Calculated properties

NbPdSi2 (P21/m), at 6 GPa by PBEsol -> density of states within about 0.2 eV of the Fermi energy 0.391 states/eV per atom
half-Heusler MgAuSn (F-43m), at 6 GPa by r2SCAN -> density of states within about 0.2 eV of the Fermi energy 0.315 states/eV per atom, avg. Fermi velocity vF 10.83 10⁵ m/s
PdAu (R-3m), +2.4% uniaxial strain parallel to [1-100] by r2SCAN -> avg. Fermi velocity vF 5.180 10⁵ m/s
WMoS4, sheet, +1.5% uniaxial strain in its plane, at right angles to a shortest lattice vector by PBE -> EA 4.07 eV
ordered Sn0.4Ge0.6Te (C2/m) by HSE06@PBE -> calculated direct gap Eg,dir 0.426 eV
Sn2Cd2Se3Te (P4/mmm) by SevenNet-0 (machine-learned potential) -> ΔHf -0.42 eV per atom
Hf9Cr4Co (P63/mmc) by PBE -> calculated Eg sampled on the k-grid (possibly larger than the full-zone gap, set to 0 when less than 0.1 eV) 0.00 eV
Pb3Sn2O7 (Cmcm) by r2SCAN -> D_calc 9.205 g/cm^3, mean distance to the closest neighbouring atom 2.169 Å, unit-cell parameter a 20.91 Å, lattice parameter b 5.817 Å, cell parameter along the c axis 5.759 Å, average distance from the Pb site to its first coordination shell 2.726 Å
TaWSi2C4 (P3m1), -0.8% biaxial strain in the (0001) plane by r2SCAN -> unit-cell parameter a 3.143 Å, cell parameter along the c axis 11.04 Å, D_calc 8.250 g/cm^3, mean distance to the closest neighbouring atom 1.941 Å, shortest center-to-vertex distance in the Ta coordination polyhedron 2.045 Å, longest Ta bond length in the first coordination shell 2.160 Å
SnPtS2Se2, 2D sheet by rev-vdW-DF2 (remark: doubtful) -> VBM depth below vacuum 5.54 eV
AlB3N4 (Pmm2), at 6 GPa by GFN1-xTB (tight binding) -> volume 8.9 Å^3/atom
Cu6FeGeS8 (F-43m), at 20 GPa by PET-OMat-S (machine-learned potential) -> volume 15.1 Å^3/atom
AlBN2 (Cm), +4.5% uniaxial strain parallel to [010] by PBE -> calculated electronic band gap 2.70 eV
Mo3Fe3Ga2C2 (P-4m2) by MACE-MPA-0 (machine-learned potential) -> volume 12.4 Å^3/atom
Co3PdGe4 (Pm) by PET-OMat-S (machine-learned potential) (remark: without LO-TO splitting) -> highest optical phonon frequency at Γ 291 1/cm
SnCdO2 (P4mm), at 4.5 GPa by HSE06@PBE -> calculated direct gap Eg,dir 1.393 eV